Calculated properties

Y₂ScZn₆Al₆ (Fmmm, no. 69) / DFT-r2SCAN / cell volume per atom: 17.8 Å³ per atom
Na3TaSeTe3 (R3m) / DFT-HSE06 / calculated minimum vertical band gap: 1.428 eV
Cs₃NaPd₂H₄ (Amm2, no. 38) / DFT-PBEsol / formation enthalpy: -0.19 eV atom⁻¹
Sc₅AsTe₄ (Immm, no. 71) / DFT-HSE06 / cell volume per atom: 24.1 Å³ per atom
Mg₆MnO₈ (Fm3̄m, no. 225), +1% uniaxial strain along [001] / DFT-HSE06 / calculated bandgap: 4.14 eV
Cu₄Co₃IrTe₈ (R3̄m, no. 166) / DFT-PBEsol / formation enthalpy: 0.08 eV atom⁻¹
Al₃SiCP₂N (Pm, no. 6), Pm order with 46% unlike pairs / RPA@r2SCAN / relative energy vs. the Pm ordering with 62% heteroatomic pairs: 98.12 meV/atom
CoPt2Cu2Al (Fmm2) / DFT-PBEsol / net magnetization: 0.20 Bohr magnetons per atom
BaCu₂P₂ (P4/nmm, no. 129) / r2SCAN+D4 / electronic density of states near the Fermi level (within about 0.2 eV): 0.382 states/eV per atom
InGa₃P₂As₂ (P3m1, no. 156) / DFT-r2SCAN / formation enthalpy: -0.43 eV atom⁻¹
Ba₂ScFeO₆ (P4/mmm, no. 123), spins 120° spiral / DFT-PBEsol / maximum local spin moment: 2.354 μ_B
Sr2SiCN4 (C2/m), -1.6% biaxial strain in the (001) plane / DFT-PBEsol / min. optical phonon freq. at Γ (imag. as negative): 98.27 cm-1 / average high-frequency dielectric constant: 3.975 / mean long-wavelength refractive index: 1.994
ErRu₂GaC (Cmcm, no. 63) / DFT-r2SCAN / electronic density of states near the Fermi level (within about 0.2 eV): 1.086 states/eV per atom / spin polarization around the Fermi energy: -31.64 % / maximum local spin moment: 2.862 μ_B
Mg₂Mn₄Se₄TeS (Cm, no. 8) / M06-SX / electron effective mass: 0.17 m_0
Zr₆MnSn₂ (P6̄2m, no. 189), at 6 GPa / DFT-r2SCAN / calculated bandgap: 0.00 eV
Ba₂Cu₂Cd₂O₅ (C2/m, no. 12) / r2SCAN+D3(BJ)-ATM / cell volume per atom: 15.2 Å³ per atom